Computed values

Crystal	Space group	System	Method	Remark	Ionization potential [eV]	lab value
BeS2SeZn2	Imm2	(0 1 0) facet, 11.1 Å slab	r²SCAN	-	6.05	-
NiTiCl6	R3	sheet, 2 layers	GGA-PBEsol	-	6.87	-
Mg4O5Zn	C2/m	(1 0 0) facet, 17.2 Å slab	DFT-LDA	-	4.60	-
InTe	C2/m	(0 1 0) facet, 8.9 Å slab	PBE+D3(BJ)	-	4.95	-
orthorhombic FeS2	-	(0 1 0) facet, 13.5 Å slab	HSE	doubtful	5.86	-
AsBInP	P3m1	(11-20) facet, 5.6 Å slab	r²SCAN	-	5.10	-
BeGeP4SnZn	I-4	(1 0 0) facet, 8.1 Å slab	revPBE	-	4.74	-
BiSbSeTe2	-	neutral V_Te (site 4 of 4) in a sheet, periodic cell with 20 atoms	r2SCAN+D3(BJ)	doubtful	4.88	-
corundum-type In2O3	R-3c	(0001) surface, 7.4 Å film	HSE06@PBE	-	7.79	In2O3 (Ia-3): ionisation energy 8.15 eV
AuGaO3	Cc	(0 1 0) facet, 18.8 Å slab	HSE06@PBE	-	7.30	-
δ-GaSe	P63mc	nanosheet, 4 layers thick	DFT-LDA	-	5.45	GaSe (phase not stated): ionisation energy 5.4 eV
AlAs5Ga4	I-4	(1 0 0) facet, 18.2 Å slab	GGA-PBEsol	-	4.33	-
Si-III	-	(1 1 0) facet, H-passivated thin film, t = 14.1 Å	GGA-PBE	-	4.31	-
TiO2	P3121	(10-11) surface, 7.8 Å film	LDA+U	-	8.06	TiO2 (anatase, I41/amd): ionisation energy 7.3 eV (valence band maximum relative to vacuum)
C2HfZr	R-3m	(10-10) facet, 3.8 Å slab	GGA-PBE	-	3.61	-
O2Zr	C2/m	(1 0 0) facet, 6.3 Å slab	r²SCAN	-	7.85	-